Task: estimate the r²SCAN result for CsGaS2-mC16 (001) (16.6 Å thick).
Answer: calculated minimum direct band gap 3.102 eV

Q: What does GGA-PBEsol give for ordered Ga0.5Al0.5P (110) (space group Pmc21) (10.0 Å thick)?
A: The average nearest-neighbor distance ⟨dNN⟩ is 2.316 Å, the slab thickness between the outermost nuclei is 8.212 Å and the shortest interatomic contact is 2.246 Å.

Q: What does GGA-PBEsol give for wurtzite SnC (space group P63mc)?
A: The unit-cell edge length a is 3.560 Å and the lattice constant c is 5.828 Å.

Task: estimate the r²SCAN result for an Al_Si center (site 2 of 3) in SnGe2Si3N8 (space group Pm) (1/9 substitution).
Answer: substitutional energy 0.67 eV

Q: What does GGA-PBE give for a neutral v_W center (site 2 of 3) in TaW3S8 (space group Pmm2) (24-site supercell)?
A: The density of states within about 0.4 eV of the Fermi energy is 0.539 states/eV per atom.

Task: estimate the rSCAN result for a neutral v_In center in CdZnIn4O8 (space group F-43m) (28-site supercell, all Δμ = 0 relative to the elemental phases) (remark: doubtful: it includes the strain energy of another functional's geometry).
Answer: formation energy E_f 9.14 eV

Q: What does GGA-PBEsol give for ordered Al0.75Ga0.25Sb (space group P-43m)?
A: The K0 is 54 GPa.

Q: What does BLYP give for Sc2TiN3 (space group Immm)?
A: The density of states within about 0.4 eV of the Fermi energy is 0.249 states/eV per atom.

Q: What does GGA-PBEsol give for a neutral Ti_i center in Ti (space group P6/mmm) (36-site supercell, all Δμ = 0 relative to the elemental phases)?
A: The formation energy E_f is 3.89 eV.

Task: estimate the r²SCAN result for D022 ZrAl3 (space group I4/mmm).
Answer: calculated energy gap 0.00 eV
In experiments on ZrAl3 (tetragonal, I4/mmm), the band gap is 0 eV (a metal, no gap).

Q: What does r2SCAN+D3(BJ) give for MgCl2 (space group Pmma)?
A: The unit-cell edge length a is 6.187 Å, the length of lattice vector b is 3.586 Å, the lattice constant c is 6.039 Å, the D_calc is 2.359 g cm⁻³, the average nearest-neighbor distance ⟨dNN⟩ is 2.440 Å and the average layer-to-layer distance is 6.039 Å.
Experimentally, MgCl2 (R-3m) has a density of 2.325 g/cm³ (298 K).

Q: What does PBEsol+D3 give for MgZn2CdO4 (space group Pm) (remark: doubtful: it includes the strain energy of another functional's geometry)?
A: The formation energy is -1.65 eV/atom.

Task: estimate the GGA-PBEsol result for a (110) film of VPtSi (about 8 Å thick (on the ordered crystal's own axes), with Nb for the outermost Si).
Answer: E_vac − EF 4.34 eV

Task: estimate the EAM (force field) result for B2 MgPd (110) (11.3 Å thick).
Answer: specific surface energy 0.75 J m-2

Task: estimate the GGA-PBEsol result for Hf2ZnHgO6 (space group R3).
Answer: mean atomic volume 12.4 Å³/atom

Task: estimate the PBEsol+D3 result for AlGaPAs (010) (space group Pmc21) (20.4 Å thick).
Answer: E_vac − E_VBM 5.17 eV